First-principles data

[r2SCAN + harmonic transition-state theory] three-coordinated Si defect (2 × Si, 1 × O neighbors) near the interface of Si(001) with Al2O3, 0.6 Å into the Si from interface 1, the upper (001) face of Si against Al2O3, total charge 0, reaction: Si• + H2S → Si-SH + H (remark: one path at one site in one model; the bonds that change differ from those named; the released atom ends up bonded, not free; only one step of a longer route, starting from an intermediate; only H's modes are counted; no tunnelling; not checked against measurements): hydrogen-to-deuterium isotope effect on the backward reaction rate at 125 °C = 2.1, hydrogen-to-deuterium isotope effect on the backward reaction rate at 400 °C = 1.7
[r2SCAN + harmonic transition-state theory] regular bond between Si and O near the interface of amorphous SiO2 on β-phase Ga2O3(-201), 1.7 Å into the amorphous SiO2 from interface 1, total charge 0, reaction: Si-O + H2 → Si-H + H-O (remark: one path at one site in one model; the bonds that change differ from those named; an end point may not be fully relaxed; more than one step, with one saddle converged; only H's modes are counted; no tunnelling; not checked against measurements): hydrogen-to-deuterium isotope effect on the backward reaction rate at 125 °C = 1.6, hydrogen-to-deuterium isotope effect on the backward reaction rate at 400 °C = 1.5
[r2SCAN + harmonic transition-state theory] gallium dangling bond back-bonded to three arsenic atoms near the interface of Al2O3 with the (110) surface of In0.5Ga0.5As, 1.2 Å into the In0.5Ga0.5As from interface 1, the upper (110) face of In0.5Ga0.5As against Al2O3, total charge +1, reaction: Ga-H + H on an anion → bare Ga + H2 (remark: one path at one site in one model; an end point may not be fully relaxed; the products have a lower arrangement; only H's modes are counted, with one too many at the saddle; no tunnelling; not checked against measurements): hydrogen-to-deuterium isotope effect on the backward reaction rate at 125 °C = 1.7, hydrogen-to-deuterium isotope effect on the backward reaction rate at 400 °C = 1.5
[r2SCAN + harmonic transition-state theory] regular silicon-silicon bond near the interface of SiO2 on Si0.75Ge0.25(001) biaxially strained to match silicon, 1.6 Å into the Si0.75Ge0.25 from interface 1, total charge 0, reaction: Si-Si + H2S → Si-SH + H-Si (remark: one path at one site in one model; an end point may not be fully relaxed; more than one step, with one saddle converged; the products have a lower arrangement; only H's modes are counted, with one too many at the saddle; no tunnelling; not checked against measurements): hydrogen-to-deuterium isotope effect on the backward reaction rate at 125 °C = 1.1, hydrogen-to-deuterium isotope effect on the backward reaction rate at 400 °C = 1.0
[r2SCAN + harmonic transition-state theory] an O vacancy near the interface of SiO2 on Si0.5Ge0.5(001) strained to Si, 5.7 Å into the amorphous SiO2 from interface 1, total charge 0, reaction: Si-Si + a free H atom → Si• + H-Si, or a bridge of H (remark: one path at one site in one model; only H's modes are counted; no tunnelling; not checked against measurements): hydrogen-to-deuterium isotope effect on the backward reaction rate at 125 °C = 4.3, hydrogen-to-deuterium isotope effect on the backward reaction rate at 400 °C = 2.3